1. Nb<sub>5</sub>Se<sub>4</sub>(001) (I4/m), film 5.1 angstroms in thickness: HSE06 hybrid DFT work function 3.76 eV
2. La<sub>2</sub>Pt<sub>5</sub>Zn<sub>5</sub> (Pmmm), silver replacing platinum (next to 6 Zn), on 1 of 10 sublattice sites: r2SCAN meta-GGA lattice constant a 4.306 Å, lattice constant b 5.368 Å, lattice constant c 9.511 Å, mean distance from the doped site to its 6 nearest neighbours 2.748 Å, change in volume per atom 0.872 %